Calculated properties

Calculations on the etch step *TiCl2 + HCl(g) → *TiCl2-Cl + H (on 1 O) (HCl splitting its H-Cl bond; once the site has reacted with 2 HCl) on bare TiO₂ anatase (001) (lateral cell area of 1.28 nm²) with r²SCAN+rVV10 (remark: the reference surface relaxed to a lower form; the surface is metastable, as it has a lower form) yield a bond distance of the new Ti–Cl bond in the final state of 2.26 Å.